Calculated properties

amorphous SiO2, interstitial O, mean over sites, Fermi level at the valence band's top, against O2 molecules / HSE06 (remark: this method failed its lab check; a learned potential made the glass; HSE06 spreads holes too much in silica) / E_form for charge state +1 0.17 eV / E_form for charge state 0 1.21 eV / E_form for charge state -1 5.39 eV / E_form for charge state -2 9.94 eV
La2Si2O7 glass, Al replacing Si (Al_Si), site-mean value, Fermi energy at the valence band edge, chemical potentials set by face-centered cubic aluminum and by elemental silicon / r²SCAN (remark: the same calculation in HSE06 failed its lab check; a learned potential made the glass) / E_form for charge state 0 2.01 eV / E_form for charge state -1 2.60 eV
ZnSnO3 glass, H replacing O (H_O), site-averaged, electron reservoir at the VBM and atomic reservoirs of H2 and O2 molecules / HSE06 (remark: this method failed its lab check; a learned potential made the glass) / E_form for charge state +1 0.74 eV
amorphous TiO2, Ir on Ti's site, mean over sites, Fermi level at the valence band's top, against fcc Ir and ω-Ti / r²SCAN (remark: the same calculation in HSE06 failed its lab check; a learned potential made the glass) / E_form for charge state +1 7.37 eV / E_form for charge state 0 8.77 eV / E_form for charge state -1 10.52 eV / E_form for charge state -2 13.41 eV / E_form for charge state -3 16.21 eV
HfSiO4 glass, Nb replacing Si (Nb_Si), site-averaged value, E_F = E_v, elemental references Nb (bcc, A2) and Si / r²SCAN (remark: the same calculation in HSE06 failed its lab check; a learned potential made the glass) / E_form for charge state +1 -1.39 eV / E_form for charge state 0 1.77 eV / E_form for charge state -1 5.63 eV
SnO2 glass, N replacing O (N_O), site-averaged, electron reservoir at the VBM and atomic reservoirs of N2 and O2 molecules / r²SCAN (remark: the same calculation in HSE06 failed its lab check; a learned potential made the glass) / E_form for charge state +1 3.56 eV / E_form for charge state 0 4.64 eV / E_form for charge state -1 5.76 eV
Ga2O3 glass, Fe replacing Ga (Fe_Ga), site-averaged, E_F at the VBM, referenced to bcc Fe and α-Ga / r²SCAN (remark: the same calculation in HSE06 failed its lab check; a learned potential made the glass) / E_form for charge state +1 0.60 eV / E_form for charge state 0 1.26 eV / E_form for charge state -1 4.02 eV
Al2O3 glass, C replacing Al (C_Al), mean of the sampled sites, Fermi energy at the valence band edge, chemical potentials of graphite and fcc aluminum / r²SCAN (remark: the same calculation in HSE06 failed its lab check; a learned potential made the glass) / E_form for charge state +1 5.05 eV / E_form for charge state 0 8.08 eV / E_form for charge state -1 10.41 eV